{"compound": "tetragonal LiInO₂ (lithium indium oxide)", "space_group": "P4₁2₁2", "method": "LDA", "volume per atom [A^3/atom]": 13.0}
{"compound": "Cs4TlNbBr12", "space_group": "R-3m", "method": "optB88-vdW", "calculated band-gap energy [eV]": 0.33}